First-principles data

formula & symmetry & case & method & ionization potential [eV] \\
\hline
SnPtSe$_{4}$ & C2/m & two-dimensional crystal, 2L & optB88-vdW & 5.6 \\